We ran DFT-LDA on Sb_In× (site 5 of 6) in AsIn6P4Sb in P3m1 (36-atom simulation cell) and found that its largest single-site spin moment (m_max) is 0.000 Bohr magnetons.